First-principles data

Task: estimate the DFT (PBEsol) result for adsorbed atomic F on the (100) surface of Cu (Fm-3m) (unreconstructed, with the step along [011], on the vicinal (9 -1 1) surface with terraces 11.4 Å wide, one F per 7.6 Å of step, with F in the terrace's middle, bonded to 1 Cu of the terrace) (remark: not checked against measurements; on a coarse k-mesh; may be a saddle).
Answer: energy above its best site in the terrace's middle 0.49 eV

Q: What does DFT (PBEsol) give for atomic carbon adsorbed on the (0001) surface of ruthenium (Ru) (P6_3/mmc) (unreconstructed, with the A step (close-packed, with a square microfacet), on the vicinal (01-19) surface with terraces 10.5 Å wide on average, between A and B steps in turn, one C per 8.1 Å of step, with C in the terrace's middle, in an fcc hollow, bonded to 3 Ru of the terrace) (remark: not checked against measurements; on a coarse k-mesh; may be a saddle)?
A: The energy above its best site in the terrace's middle is 0.71 eV.

Q: What does DFT (PBEsol) give for atomic hydrogen adsorbed on the (111) surface of platinum (Pt) (Fm-3m) (unreconstructed, with the B step (close-packed, with a triangular microfacet), on the vicinal (332) surface with terraces 12.8 Å wide, one H per 8.3 Å of step, with H in the terrace's middle, bonded to 2 Pt of the terrace) (remark: not checked against measurements; on a coarse k-mesh; may be a saddle)?
A: The energy above its best site in the terrace's middle is 0.07 eV.

Q: What does DFT (PBEsol) give for adsorbed atomic O on the (111) surface of Ni (Fm-3m) (unreconstructed, with the A step (close-packed, with a square microfacet), on the vicinal (557) surface with terraces 12.0 Å wide, one O per 7.3 Å of step, with O in the terrace's middle, bonded to 1 Ni of the terrace) (remark: not checked against measurements; on a coarse k-mesh; may be a saddle)?
A: The energy above its best site in the terrace's middle is 2.02 eV.

Task: estimate the DFT (PBEsol) result for atomic oxygen adsorbed on the (111) surface of rhodium (Rh) (Fm-3m) (unreconstructed, with the A step (close-packed, with a square microfacet), on the vicinal (557) surface with terraces 13.1 Å wide, one O per 8.0 Å of step, with O in the terrace's middle, bonded to 1 Rh of the terrace) (remark: not checked against measurements; on a coarse k-mesh; may be a saddle).
Answer: energy above its best site in the terrace's middle 1.60 eV